[PBEsol on HSE06 geometries] GaN, fluorine interstitial neighboring zinc at the gallium position (F_{i}–Zn_{Ga}), charge -1, spin 1/2, about Cs symmetry, nucleus: Ga with 4 N at 1.89 to 1.96 Å, 1.89 Å from the atom with the most spin: ⁶⁹Ga quadrupole coupling constant = 18.7 MHz, spin density integrated over the atom's Voronoi cell = 0.001 electrons
[r2SCAN+rVV10] freestanding HfO2 membrane with (111) faces and 10 cation layers, derived from the polar oIII polymorph (Pca2_1), polar axis c, bare (remark: not checked against measurements): mean cation–anion bond length in cation layer 7 (numbered from the positively polarized face) = 2.123 Å, mean cation–anion bond length in cation layer 8 (numbered from the positively polarized face) = 2.122 Å, mean cation–anion bond length in cation layer 9 (numbered from the positively polarized face) = 2.124 Å, mean cation–anion bond length in cation layer 10 (numbered from the positively polarized face) = 2.106 Å
[DD-r2SCAN] diamond (C), hydrogen interstitial neighboring a substitutional germanium atom (H_{i}–Ge_{C}), net spin 1 μB at charge 0 and 0 μB at charge -1, in a metastable form at charge 0 (remark: the pair isn't bound at some charges; such values missed their lab check): 0 K emission peak width (FWHM) for capture of a CBM electron by the 0 charge state = 0.28 eV, emission FWHM at 0 K for hole capture in charge state -1 = 0.25 eV
[r2SCAN] CdTe, copper at the cadmium position (Cu_{Cd}), net spin 1 μB at charge 0 and 0 μB at charge -1 (remark: such barriers missed their lab check, and real ones can be far lower): classical e⁻ capture barrier (CCD curve crossing, q_initial = 0) = 1.41 eV, activation barrier for capture of an electron at charge 0, Marcus model = 2.39 eV, Marcus barrier height for hole trapping at the defect with charge -1 = 0.07 eV
[B2GP-PLYP-D3(BJ)//ωB97X-D3(BJ)] gas-phase dissociative ionization e⁻ + NbCl5(OMe2) → NbCl4(OMe2) + Cl⁺ + 2 e⁻ (remark: not checked against measurements): thermochemical threshold at 0 K = 15.88 eV
[LAK on r2SCAN geometries] amorphous Ga-Zn oxide (Ga:Zn = 1:5), O atom (bonded to 4 Zn; 2.99 Å from the defect) at an O vacancy holding one H (charge -1; as H on metal; the missing O was bonded to 4 Zn; nearest metals Zn at 1.9 Å, Zn at 2.0 Å, Zn at 2.1 Å, Zn at 2.2 Å and Zn at 3.4 Å) (remark: such values missed their lab check; a learned potential made the glass; it may ionize in a larger cell; metals trap two of the electrons, and in HSE06 such forms are almost never as stable as charge +1): ¹⁷O NMR quadrupolar coupling parameter C_Q = 1.93 MHz
[DD-r2SCAN] cubic BAs in F-43m, Mn on B's site, net spin 3 μB at charge +1 and 4 μB at charge 0 (remark: may be a broken-symmetry spin state): (1+/0) CTL above the VBM = 0.09 eV, (1+/0) CTL below the CBM = 1.79 eV
[DD-RSH-CAM] rhombohedral Sb2Te3 in R-3m, no. 166, platinum interstitial (Pt_{i}) (remark: a lower state may be missing; a further charge may be stable; this method missed its lab check): only thermodynamically stable charge state = 0.00 e
[r2SCAN] amorphous In-Ga-Zn-O (In:Ga:Zn = 1:2:1), Ga atom (bonded to 4 O at 1.83 to 1.87 Å), defect-free, quenched sample 8 (remark: such values missed their lab check; a learned potential made the glass): nuclear quadrupole coupling constant C_Q of ⁷¹Ga = 12.2 MHz, electric field gradient asymmetry parameter = 0.44
[HSE06 ΔSCF] amorphous In3GaZn2O8 capped with amorphous HfO2, Zn atom (bonded to 1 H at 1.79 Å and 3 O at 1.90 to 1.98 Å; bonded to the added H; 1.4 Å into the amorphous In3GaZn2O8 from the interface) at an O vacancy with added 2 H (charge +2; 0.4 Å into the amorphous In3GaZn2O8 from the interface) in a stack (remark: atoms' shifts narrowly missed their lab check; one small model of the interface): core-level shift (CLS) of Zn 2p from its mean binding energy inside the pristine (defect-free) amorphous In3GaZn2O8 = 0.84 eV
[optB88-vdW//rev-vdW-DF2] decomposition of CH3OH* to CH2OH* + H* over Rh(211) in the presence of coadsorbed cyclopentadienyl (Cp) at 1.7 nm⁻², 1.78 nm² cell (remark: the same calculation in rev-vdW-DF2 missed its lab check on clean surfaces' barriers; the search may have missed a lower arrangement of the layer): intrinsic activation energy of the surface step, from the adsorbed reactant = 0.63 eV, reverse barrier referenced to the products adsorbed separately = 0.95 eV
[CCSD(T)//ωB97X-D3(BJ)] gas-phase ion-pair formation e⁻ + NiCp(OH) → Ni(OH)⁺ + Cp⁻ + e⁻ (remark: not checked against measurements): thermochemical threshold at 0 K = 10.46 eV
[HSE06] α-Al2O3 in R-3c, no. 167, zinc at the aluminum position neighboring zinc at the aluminum position (Zn_{Al}–Zn_{Al}), charge +1, spin 3/2, about C1 symmetry, nucleus: Zn with 6 O at 1.92 to 2.14 Å, part of the defect, 2.05 Å from the atom with the most spin (remark: the ground state is unsure): quadrupole coupling constant of ⁶⁷Zn = 17.5 MHz, asymmetry parameter η = 0.65, spin density integrated over the atom's Voronoi cell = 0.145 electrons, s-projected spin magnetization within the atom's PAW sphere = -0.027 electrons, p-orbital spin population in the atom's PAW sphere = -0.032 electrons, d contribution to the site's PAW-sphere spin magnetisation = 0.205 electrons
[r2SCAN+rVV10] glassy Hf2Si2O5N2, reaction Si-O + HBr → Si-Br + H-O of one molecule with one Si-O bond, at one 1.67 Å bond picked as typical, with the attacked Si bonded to 2 O and 2 N, and the leaving O to 2 Si at an angle of 129° to the bond, with the molecule beside it, before it reacts (remark: a learned potential made the glass; other bonds change too): internuclear distance r between the attacked silicon and the leaving oxygen = 1.74 Å, distance between the attacked Si and the Br of the molecule = 3.10 Å, r(Br_mol···H_transferred) = 1.44 Å, distance of the transferred hydrogen atom from the leaving oxygen atom = 1.98 Å
[rev-vdW-DF2] Me-amd adsorbed on Si-terminated NiSi2(111) precovered with 15.6 Si per nm², 1.15 nm² cell, Me-amd: N,N'-dimethylacetamidinate (remark: the surface itself rearranges; the layer rearranges into a lower form than its reference): q_Bader(ads) = -0.84 e, adsorbate-induced work function change = -1.64 eV, highest harmonic vibrational frequency of the adsorbate = 3091 cm^-1
[r2SCAN+rVV10] layered hexagonal (held flat) GaN with Be on 25% of the cation sites and Zr on 25% of the cation sites, stress-free, one quasi-random Ga24Be12Zr12N48 cell: mean Ga charge state from Bader partitioning, positive for electron loss = 1.66 e, mean Be charge state from Bader partitioning, positive for electron loss = 1.73 e, mean Zr charge state from Bader partitioning, positive for electron loss = 2.31 e, mean N charge state from Bader partitioning, positive for electron loss = -1.84 e
[r2SCAN+rVV10] Ru(0001) slab with an ordered (2×2) overlayer of O adatoms in threefold hcp positions (¼ monolayer), surface Ru atom (bonded to 9 Ru, and to Cl and W of the adsorbate; 1.1 Å below the adsorbate-free surface's top heavy atom) beside reacted WCl6 (split into Cl4W (on O and Ru) and 2 × Cl (on Ru)), coverage 0.99 per nm² (remark: other products may be lower): lower end of the Ru–Ru bond-length range = 2.65 Å, max. Ru-Ru bond distance = 2.75 Å, Ru–Cl(ads) bond length = 2.41 Å, Ru–W(ads) bond length = 2.84 Å
[transition-state theory with Eckart tunneling on ωB97M-V//ωB97X-D3(BJ)] gas-phase insertion MoCp2Cl2 + SiF2 → Mo(SiClF2)Cp2Cl (remark: this method missed its lab check on rates; spin-contaminated; may be far slower at low pressure): log10 P_rxn (per collision, T = 100 °C, high-pressure limit) = -12.0, log10 P_rxn (per collision, T = 200 °C, high-pressure limit) = -10.8, log10 P_rxn (per collision, T = 300 °C, high-pressure limit) = -10.1, log10 P_rxn (per collision, T = 400 °C, high-pressure limit) = -9.5
[HSE06] beta-Si3N4 in P63/m, Ir on Si's site, charge +1 (remark: its small supercell probably lowers the symmetry): distance between Ir and its nearest N neighbour = 1.82 Å, Ir–N stretching force constant for the nearest N atom = 31.6 eV/Å², distance from Ir to each of its 2nd to 3rd closest N neighbors = 1.92 Å, k_stretch(Ir–N) for the 2nd–3rd closest N atoms to Ir = 19.8 eV/Å², 4th shortest Ir–N interatomic distance = 1.97 Å, k_stretch(Ir–N) for the 4th nearest N = 13.8 eV/Å²
[RPBE//r2SCAN+rVV10] ZnF2(110), ligand transfer F* + SiHCl(CH3)2 → H* + SiFCl(CH3)2, which hands H to a top Zn atom (originally bonded to 5 F), 1.65 nm² cell (remark: r2SCAN+rVV10 missed its lab check on barriers; a lower path may exist; the barrier may be largely the molecule's release from another site): intrinsic barrier from the adsorbed state = 1.54 eV, energy of the transition state relative to the isolated reactants = 1.53 eV, reverse activation barrier relative to the adsorbed products = 1.91 eV
[HSE06 on r2SCAN geometries] non-crystalline In-Zn oxide of metal composition In:Zn = 1:5, Zn atom (bonded to 4 O; 3.53 Å from the defect) at interstitial H (charge -1; as H on metal; nearest metals In at 1.8 Å, Zn at 2.7 Å, In at 2.8 Å, Zn at 2.9 Å and Zn at 2.9 Å) (remark: such values missed their lab check; a learned potential made the glass; usually not the lowest form at this charge; includes a lasting rearrangement of the glass): ⁶⁷Zn NMR quadrupolar coupling parameter C_Q = 11.0 MHz
[PBEsol on HSE06 geometries] 4H-SiC, titanium at the silicon position neighboring scandium at the silicon position (Ti_{Si}–Sc_{Si}), 4H polytype, charge 0, spin 1/2, on the quasi-cubic site of Si and the quasi-cubic site of Si, about C1 symmetry, nucleus: Sc with 4 C at 2.08 to 2.17 Å, part of the defect, 2.17 Å from the atom with the most spin (remark: not checked against measurements): nuclear quadrupole coupling constant of ⁴⁵Sc = -9.24 MHz
[HISS + transition-state theory with r2SCAN prefactors] H at an interstitial site in amorphous In-Y oxide (In:Y = 5:1 at. ratio), mean over sites (remark: a learned potential made the glass; not checked against measurements; in r2SCAN it would probably ionise first at some sites): log10 of the hop rate (s⁻¹) for the lowest-barrier H jump between metal atoms, charge state -1, 100 °C = 1.4, log10 of the hop rate (s⁻¹) for the lowest-barrier H jump between metal atoms, charge state -1, 250 °C = 4.7, log10 of the hop rate (s⁻¹) for the lowest-barrier H jump between metal atoms, charge state -1, 400 °C = 6.6
[rev-vdW-DF2] α-cristobalite SiO2(101) with 4.9 single silanols per nm², band of the bend of OH bonded to Si (mixed with the Si-O stretch of OH bonded to Si; motion of the slab's own bonds; 2 modes per cell) at the reacting site before the step O-H* + SiMe2(NMe2)2 → O-SiMe(NMe2)2* + CH4, 1.6 nm² cell (remark: such values missed their lab check in r2SCAN+rVV10): intensity-weighted ⟨ν̃_harm⟩ = 976 cm^-1